Computed values

- ScLuF6 [P2/m]: DFT (PBEsol) mean distance from the Sc site to its 8 nearest neighbours 2.167 Å
- NaLiSc2Hf4O12 [Pm]: r2SCAN meta-GGA mean distance from the Sc site to its 8 nearest neighbours 2.346 Å